DFT results

Zn16HfTi7O32 (C2) was studied in r2SCANh, where its theoretical band gap with spin-orbit coupling equals 3.84 eV, its density equals 5.68 g/cm³ and its energy above competing phases equals 20 meV/atom.
Within r²SCAN, stannite Cu2CdSnS4 (I-42m) is found to have a formation energy of -0.53 eV/atom.
rhombohedral PdCu3 (R-3m) was studied in r²SCAN, where its formation energy equals -0.03 eV/atom.
Within HSE, tetragonal BaAg2SnS4 (I-42m) is found to have a magnetic moment of 0.00 μB/atom.
Within r2SCAN+rVV10, monoclinic Pb4MnSn11Te16 (Cm) is found to have a volume of 32.1 Å³/atom.
monoclinic Pb3Mo15Se19 (10-1) (P2_1/m) was studied in r²SCAN, where its adsorption energy of H by r2SCAN equals 0.18 eV.
The (510) surface of Co7Pt3 (C2/m) was studied in r2SCAN+rVV10, where its surface energy equals 2.31 J/m2.
The (110) facet of monoclinic rubidium niobate (RbNbO3) (C2/m) was studied in the study of adsorption in HSE06+D4 (starting from r2SCAN's structures), where its adsorption energy of H by HSE06+D4 equals 0.60 eV.